Task: estimate the r2SCAN result for Al3CuNi [#156].
Answer: magnetization M 0.00 μ_B/atom

Q: What does r2SCAN give for Sc4SbTeBr4 [#10]?
A: The magnetization M is 0.00 μ_B/atom.

Task: estimate the r2SCAN+U result for Mn2SiO4 [#227].
Answer: magnetization M 0.00 μ_B/atom

Q: What does HSE06 give for AlN?
A: The magnetization M is 0.00 μ_B/atom.

Q: What does PBEsol give for Be2Nb3Ge2 [#71]?
A: The magnetization M is 0.00 μ_B/atom.

Task: estimate the optB86b-vdW result for 2H-WS2 [P63/mmc].
Answer: magnetization M 0.00 μ_B/atom

Task: estimate the HSEsol result for Ti4La2O11 [#4].
Answer: magnetization M 0.00 μ_B/atom

Task: estimate the r2SCAN result for Zn7Ba3O10 [#58].
Answer: magnetization M 0.00 μ_B/atom